Computed values

DFT (PBEsol) run on Al2 C1 S1 (space group I-42d, #122) (remark: doubtful) finished: hole eff. mass (directional harmonic avg.) = 0.487 m_e
DFT (PBEsol) run on ordered Mg0.25Cd0.75S0.75Se0.25 (space group Pm, #6) finished: hole eff. mass (directional harmonic avg.) = 0.358 m_e, G_VRH = 16.54 GPa, E_VRH = 45.26 GPa, VRH Poisson's ratio = 0.368, speed of sound (longitudinal, polycrystalline) = 4.216 km s⁻¹, S-wave velocity of the polycrystalline material = 1.925 km s⁻¹
DFT (r2SCAN) run on Al1 Lu1 O8 Ta2 (space group P2/m, #10) finished: hole eff. mass (directional harmonic avg.) = 2.317 m_e
DFT (PBEsol) run on Cd2MgSeTe2 (space group Imm2) finished: hole eff. mass (directional harmonic avg.) = 0.230 m_e, G_VRH = 13.84 GPa, E_VRH = 37.45 GPa, VRH Poisson's ratio = 0.353, speed of sound (longitudinal, polycrystalline) = 3.450 km s⁻¹
optB86b-vdW run on Ag1 C2 Na1 (space group P4/mmm, #123) finished: hole eff. mass (directional harmonic avg.) = 0.893 m_e, G_VRH = 20.06 GPa, E_VRH = 51.90 GPa, C11 = 44.10 GPa, C12 = 14.38 GPa
MS-PBEl run on Cd3 F1 I2 P1 (space group Pm, #6) (remark: doubtful) finished: hole eff. mass (directional harmonic avg.) = 0.361 m_e
AM05 run on H6 Na2 Sn1 (space group Fm-3m, #225) finished: hole eff. mass (directional harmonic avg.) = 0.658 m_e
GLLB-SC run on Mg2 Si1 Te4 (space group I-42m, #121) (remark: doubtful) finished: hole eff. mass (directional harmonic avg.) = 1.011 m_e
DFT (PBEsol) run on ordered SrCaMgAs1.5P0.5 (space group Cm, #8) finished: hole eff. mass (directional harmonic avg.) = 0.305 m_e, G_VRH = 30.62 GPa, E_VRH = 74.87 GPa, maximum phonon frequency at Γ (simulation cell) = 304.5 cm-1, alloy formation enthalpy from the Cmc21 parent compounds SrCaMgP2 and SrCaMgAs2 = 1.883 meV atom⁻¹, VRH Poisson's ratio = 0.223
r2SCAN+D3(BJ) run on ordered Zr0.5Ti0.5Br4 (space group P2, #3) (remark: doubtful) finished: hole eff. mass (directional harmonic avg.) = 1.249 m_e
AK13 run on ordered In0.4Al0.6As0.4Sb0.6 (space group Imm2, #44) finished: hole eff. mass (directional harmonic avg.) = 0.241 m_e
DFT (r2SCAN) run on F2 Ra2 Se1 (space group I4/mmm, #139) (remark: doubtful) finished: hole eff. mass (directional harmonic avg.) = 0.932 m_e